HSE06 + SOC run on AgI (F-43m), electrons finished: Seebeck coefficient at room temperature and a carrier concentration of 1e+18 cm⁻³ = -295 μV K⁻¹, Seebeck coefficient at room temperature and a carrier concentration of 1e+19 cm⁻³ = -122 μV K⁻¹, Seebeck coefficient at room temperature and a carrier concentration of 1e+20 cm⁻³ = -33 μV K⁻¹
HSE06 + SOC run on rubidium fluoroborate (Pnma), conduction electrons finished: Seebeck coefficient at room temperature and a carrier concentration of 1e+18 cm⁻³ = -421 μV K⁻¹, Seebeck coefficient at room temperature and a carrier concentration of 1e+19 cm⁻³ = -229 μV K⁻¹, Seebeck coefficient at room temperature and a carrier concentration of 1e+20 cm⁻³ = -76 μV K⁻¹
hybrid DFT (HSE06) run on dysprosium sesquioxide (P-3m1), conduction electrons finished: Seebeck coefficient at room temperature and a carrier concentration of 1e+18 cm⁻³ = -517 μV K⁻¹, Seebeck coefficient at room temperature and a carrier concentration of 1e+19 cm⁻³ = -321 μV K⁻¹, Seebeck coefficient at room temperature and a carrier concentration of 1e+20 cm⁻³ = -142 μV K⁻¹, Seebeck coefficient at room temperature and a carrier concentration of 1e+21 cm⁻³ = -65 μV K⁻¹
r2SCAN + SOC run on TiDyO3Cl (C2/m), conduction electrons (remark: The electrons are so heavy that they may hop rather than move in bands, which the calculation assumes) finished: Seebeck coefficient at room temperature and a carrier concentration of 1e+18 cm⁻³ = -731 μV K⁻¹, Seebeck coefficient at room temperature and a carrier concentration of 1e+19 cm⁻³ = -532 μV K⁻¹, Seebeck coefficient at room temperature and a carrier concentration of 1e+20 cm⁻³ = -334 μV K⁻¹, Seebeck coefficient at room temperature and a carrier concentration of 1e+21 cm⁻³ = -136 μV K⁻¹
HSE06 + SOC run on TeSe2 (P2_1), holes in the valence band finished: Seebeck coefficient at room temperature and a carrier concentration of 1e+18 cm⁻³ = 454 μV K⁻¹, Seebeck coefficient at room temperature and a carrier concentration of 1e+19 cm⁻³ = 263 μV K⁻¹, Seebeck coefficient at room temperature and a carrier concentration of 1e+20 cm⁻³ = 124 μV K⁻¹, Seebeck coefficient at room temperature and a carrier concentration of 1e+21 cm⁻³ = 30 μV K⁻¹
r2SCAN + SOC run on Bi2WO6 (Pca21), electrons finished: Seebeck coefficient at room temperature and a carrier concentration of 1e+18 cm⁻³ = -543 μV K⁻¹, Seebeck coefficient at room temperature and a carrier concentration of 1e+19 cm⁻³ = -346 μV K⁻¹, Seebeck coefficient at room temperature and a carrier concentration of 1e+20 cm⁻³ = -160 μV K⁻¹, Seebeck coefficient at room temperature and a carrier concentration of 1e+21 cm⁻³ = -37 μV K⁻¹
r2SCAN + SOC run on AlScBi2O6 (P2_1/c), conduction electrons finished: Seebeck coefficient at room temperature and a carrier concentration of 1e+18 cm⁻³ = -576 μV K⁻¹, Seebeck coefficient at room temperature and a carrier concentration of 1e+19 cm⁻³ = -381 μV K⁻¹, Seebeck coefficient at room temperature and a carrier concentration of 1e+20 cm⁻³ = -212 μV K⁻¹, Seebeck coefficient at room temperature and a carrier concentration of 1e+21 cm⁻³ = -104 μV K⁻¹
HSE06 + SOC run on PdSrSi (P2_13), holes in the valence band finished: Seebeck coefficient at room temperature and a carrier concentration of 1e+18 cm⁻³ = 8 μV K⁻¹, Seebeck coefficient at room temperature and a carrier concentration of 1e+19 cm⁻³ = 8 μV K⁻¹, Seebeck coefficient at room temperature and a carrier concentration of 1e+20 cm⁻³ = 8 μV K⁻¹, Seebeck coefficient at room temperature and a carrier concentration of 1e+21 cm⁻³ = 9 μV K⁻¹